Calculated properties

decomposition of surface-bound SiHCl3 to surface-bound SiHCl2 and chlorine adatom on Rh(100) / harmonic transition-state theory on r2SCAN+rVV10//rev-vdW-DF2 (remark: the same calculation in rev-vdW-DF2 missed its lab check on barriers; it probably has a faster way to split; further bonds break past the saddle) / log10 of the forward rate constant in s⁻¹ (200 °C) 11.4 / log10 of the forward rate constant in s⁻¹ (300 °C) 11.6 / log10 of the forward rate constant in s⁻¹ (400 °C) 11.7 / log10 of the backward rate constant in s⁻¹ (300 °C, per site at unit coverages) -8.8 / log10 of the reaction probability per collision from the gas (300 °C) 0.0